First-principles data

At the DFT-PBEsol level, the (112̄0) rhombohedral ordered In₀.₂₅Al₀.₇₅N surface (space group R3m) (film thickness 8.0 Å) shows a surface energy σ of 1.83 J/m^2.